Computed values

formula; space group; system; method; remark; result
cubic ZnCr2Te4; Fd-3m; -; DFT-r2SCAN; -; formation enthalpy -0.49 eV/atom
triclinic C26H26O2N10S14(011) slab; P-1; -; r²SCAN+rVV10; -; E_vac − E_VBM 4.23 eV
tetragonal Fe2Rh3BeAl4; P4/mmm; double counting: fixed, bands: pbesol, kelvin: 600; PBEsol+DMFT at 600 K with a fixed double counting; -; magnetic-ion share of the DMFT DOS at the gap edge where that share is smaller (0 if gapless or if a wide band sets the gap) 0.00 %
Na4CaCd3Zr2O10; P-1; -; DFT-HSE06; -; theoretical bandgap energy 4.07 eV
tetragonal AgZn2AlTe4; I-42m; -; r²SCAN+rVV10; -; bulk elastic modulus 51 GPa
trigonal TaB6; P3m1; -; DFT-r2SCAN; the magnetic order is undecided; "maximum local moment m_max 0.10 Bohr magnetons; μ0M 0.02 T; abs(P(EF)) 25 %"
Mo3BN5; P1; -; DFT-r2SCAN; -; "crystal density 5.84 g cm⁻³; energy above the convex hull of competing phases 77 meV/atom; E_coh 5.89 eV/atom; total DOS at the Fermi energy 0.10 per eV per atom"
hexagonal TiTaO3; P-62m; -; r²SCAN+U; -; "crystal density 3.73 g cm⁻³; energy above the convex hull of competing phases 258 meV/atom"
ScIn3S6; P21/m; -; r²SCAN+rVV10; -; "crystal density 4.21 g cm⁻³; energy above the convex hull of competing phases 19 meV/atom; E_coh 4.17 eV/atom"
hexagonal Zn3ScN3; P63/mcm; -; DFT-r2SCAN; -; cell volume per atom 12.8 Å^3/atom
monoclinic Mg2CdBi2; P2/m; -; r²SCAN+rVV10; -; bulk elastic modulus 43 GPa
tetragonal Mg2CrBi; I4/mmm; -; r²SCAN+rVV10; -; magnetic moment per atom 1.14 μ_B/atom
monoclinic SrAlO2F; Cc; -; DFT-r2SCAN; -; formation enthalpy -3.47 eV/atom
orthorhombic TaNS; Pmmn; -; DFT-r2SCAN; -; magnetic moment per atom 0.00 μ_B/atom
monoclinic NbWO5; P2/m; -; r²SCAN+U; -; magnetic moment per atom 0.00 μ_B/atom
rhombohedral NiAl3Ge; R3m; -; DFT-r2SCAN; -; cell volume per atom 16.5 Å^3/atom